Simulation summary

According to r2SCAN, Ti on Al sites at the coincidence-matched interface of N-terminated wurtzite AlN(000$\bar{1}$) with Al$_{3}$Sc(111) (one solute atom per 1.16 nm², matched at 4:13 surface cells, rotated by 13.9°, AlN strained by 3.2% and 3.2%) (remark: not checked against measurements; an idealized interface, with no sites tried inside the AlN; the conductor would break within itself first; the fracture surfaces are metastable) has a surface segregation energy of a substitutional solute from bulk Al$_{3}$Sc onto the Al$_{3}$Sc fracture surface (< 0 when bound) of -0.50 eV.